First-principles data

## Hf3Mn4P4 (Immm)
r2SCAN results
plasma energy: 2.63 eV
root mean square (RMS) electron velocity on the Fermi surface: 2.55 ×10⁵ m/s
interconnect figure of merit ρλ: 19.8 ×10⁻¹⁶ Ω m²
minimum plasma energy ħω_p: 2.11 eV
maximum plasma frequency: 3.02 eV
ρλ product along the best axis: 16.0 ×10⁻¹⁶ Ω m²

## Ti4Mo3Pd (Pmmm)
r2SCAN results
plasma energy: 5.36 eV
root mean square (RMS) electron velocity on the Fermi surface: 4.09 ×10⁵ m/s
interconnect figure of merit ρλ: 7.53 ×10⁻¹⁶ Ω m²
minimum plasma energy ħω_p: 4.15 eV
maximum plasma frequency: 6.49 eV
ρλ product along the best axis: 5.45 ×10⁻¹⁶ Ω m²

## Ni2Ge (Pmmn)
r2SCAN results
plasma energy: 4.23 eV
root mean square (RMS) electron velocity on the Fermi surface: 4.83 ×10⁵ m/s
interconnect figure of merit ρλ: 13.8 ×10⁻¹⁶ Ω m²
minimum plasma energy ħω_p: 3.09 eV
maximum plasma frequency: 4.93 eV
ρλ product along the best axis: 11.1 ×10⁻¹⁶ Ω m²

## ZrNi2Rh (P4/mmm)
r2SCAN results
plasma energy: 3.97 eV
root mean square (RMS) electron velocity on the Fermi surface: 3.59 ×10⁵ m/s
interconnect figure of merit ρλ: 13.9 ×10⁻¹⁶ Ω m²
minimum plasma energy ħω_p: 3.88 eV
maximum plasma frequency: 4.13 eV
ρλ product along the best axis: 11.8 ×10⁻¹⁶ Ω m²

## Sc7Bi (Fm-3m)
r2SCAN results
plasma energy: 2.30 eV
root mean square (RMS) electron velocity on the Fermi surface: 2.18 ×10⁵ m/s
interconnect figure of merit ρλ: 22.5 ×10⁻¹⁶ Ω m²
degree of transport spin polarisation: 29 %

## BaSrAg2O4 (I4/mmm)
r2SCAN results
plasma energy: 4.28 eV
root mean square (RMS) electron velocity on the Fermi surface: 8.69 ×10⁵ m/s
interconnect figure of merit ρλ: 23.8 ×10⁻¹⁶ Ω m²
minimum plasma energy ħω_p: 0.55 eV
maximum plasma frequency: 5.22 eV
ρλ product along the best axis: 15.9 ×10⁻¹⁶ Ω m²

## Tb2Cu2In (P4/mbm)
r2SCAN results
plasma energy: 3.68 eV
root mean square (RMS) electron velocity on the Fermi surface: 3.79 ×10⁵ m/s
interconnect figure of merit ρλ: 15.0 ×10⁻¹⁶ Ω m²
minimum plasma energy ħω_p: 3.08 eV
maximum plasma frequency: 4.65 eV
ρλ product along the best axis: 10.4 ×10⁻¹⁶ Ω m²

## AsP (P3m1)
r²SCAN+rVV10 results
plasma energy: 0.91 eV
root mean square (RMS) electron velocity on the Fermi surface: 3.19 ×10⁵ m/s
interconnect figure of merit ρλ: 201 ×10⁻¹⁶ Ω m²
minimum plasma energy ħω_p: 0.85 eV
maximum plasma frequency: 1.02 eV
ρλ product along the best axis: 161 ×10⁻¹⁶ Ω m²